First-principles data

[r2SCAN] Sc2AgGa2 (010) [C2/m], film 8.5 angstroms in thickness: avg. NN distance r_NN = 2.646 Å, geometric slab thickness excluding atomic radii = 6.838 Å, minimum nearest-neighbour distance = 2.462 Å